Simulation summary

Sc2O3 [R-3c] by diffusion Monte Carlo on cohesion (with LDA's fixed nodes, against r2SCAN) => correction by diffusion Monte Carlo to the cohesive energy -0.12 eV per atom
BeB12N2 [R-3m, #166] by diffusion Monte Carlo on cohesion (with LDA's fixed nodes, against r2SCAN) => correction by diffusion Monte Carlo to the cohesive energy -0.16 eV per atom
SiTe2 [I-42d, #122] by diffusion Monte Carlo on cohesion (with LDA's fixed nodes, against r2SCAN) => correction by diffusion Monte Carlo to the cohesive energy 0.10 eV per atom
Al4Si4C7 [R-3m, #166] by diffusion Monte Carlo on cohesion (with LDA's fixed nodes, against r2SCAN) => correction by diffusion Monte Carlo to the cohesive energy 0.02 eV per atom
CaBr2F8 [I422, #97] by diffusion Monte Carlo on cohesion (with LDA's fixed nodes, against r2SCAN+rVV10) => correction by diffusion Monte Carlo to the cohesive energy -0.28 eV per atom
MgZr(BO3)2 [R-3, #148] by diffusion Monte Carlo on cohesion (with LDA's fixed nodes, against r2SCAN) => correction by diffusion Monte Carlo to the cohesive energy 0.02 eV per atom
Al2Se3 [Cc] by diffusion Monte Carlo on cohesion (with LDA's fixed nodes, against r2SCAN) => correction by diffusion Monte Carlo to the cohesive energy 0.05 eV per atom
LiBe3AlC2H2 [P63mc, #186] by diffusion Monte Carlo on cohesion (with LDA's fixed nodes, against r2SCAN) => correction by diffusion Monte Carlo to the cohesive energy -0.13 eV per atom
Sb4Te3Se3 [Cm, #8] by diffusion Monte Carlo on cohesion (with LDA's fixed nodes, against r2SCAN+rVV10) => correction by diffusion Monte Carlo to the cohesive energy -0.08 eV per atom
chalcopyrite BeSiAs2 [I-42d] by diffusion Monte Carlo on cohesion (with LDA's fixed nodes, against r2SCAN+rVV10) => correction by diffusion Monte Carlo to the cohesive energy -0.24 eV per atom
Na2BaSiO4 [I-42m, #121] by diffusion Monte Carlo on cohesion (with LDA's fixed nodes, against r2SCAN) => correction by diffusion Monte Carlo to the cohesive energy 0.00 eV per atom
cubic BP by diffusion Monte Carlo on cohesion (with LDA's fixed nodes, against r2SCAN+rVV10) => correction by diffusion Monte Carlo to the cohesive energy -0.25 eV per atom
BaAl2Sb2O7 [R32, #155] by diffusion Monte Carlo on cohesion (with LDA's fixed nodes, against r2SCAN) => correction by diffusion Monte Carlo to the cohesive energy 0.01 eV per atom
chalcopyrite BeCN2 by diffusion Monte Carlo on cohesion (with LDA's fixed nodes, against r2SCAN) => correction by diffusion Monte Carlo to the cohesive energy -0.07 eV per atom
MgB2C2 [Pbcn, #60] by diffusion Monte Carlo on cohesion (with LDA's fixed nodes, against r2SCAN+rVV10) => correction by diffusion Monte Carlo to the cohesive energy -0.24 eV per atom
Be6SiC4 [P-4m2, #115] by diffusion Monte Carlo on cohesion (with LDA's fixed nodes, against r2SCAN) => correction by diffusion Monte Carlo to the cohesive energy -0.24 eV per atom
rock-salt BaO [Fm-3m] by diffusion Monte Carlo on cohesion (with LDA's fixed nodes, against r2SCAN) => correction by diffusion Monte Carlo to the cohesive energy -0.19 eV per atom
Cs2BaI4 [C2, #5] by diffusion Monte Carlo on cohesion (with LDA's fixed nodes, against r2SCAN) => correction by diffusion Monte Carlo to the cohesive energy 0.06 eV per atom
Zr(HPO4)F2 [P2, #3] by diffusion Monte Carlo on cohesion (with LDA's fixed nodes, against r2SCAN+rVV10) => correction by diffusion Monte Carlo to the cohesive energy -0.04 eV per atom
Sc2(CN2)3 [R-3c, #167] by diffusion Monte Carlo on cohesion (with LDA's fixed nodes, against r2SCAN) => correction by diffusion Monte Carlo to the cohesive energy -0.07 eV per atom
alpha-Se2Br2 by diffusion Monte Carlo on cohesion (with LDA's fixed nodes, against r2SCAN+rVV10) => correction by diffusion Monte Carlo to the cohesive energy -0.20 eV per atom
CaC2 [I4/mmm, #139] by diffusion Monte Carlo on cohesion (with LDA's fixed nodes, against r2SCAN) => correction by diffusion Monte Carlo to the cohesive energy -0.04 eV per atom
fluorite-type SrBr2 by diffusion Monte Carlo on cohesion (with LDA's fixed nodes, against r2SCAN) => correction by diffusion Monte Carlo to the cohesive energy 0.10 eV per atom
K24Al2Si2Sb6P6Te [P-3, #147] by diffusion Monte Carlo on cohesion (with LDA's fixed nodes, against r2SCAN) => correction by diffusion Monte Carlo to the cohesive energy -0.04 eV per atom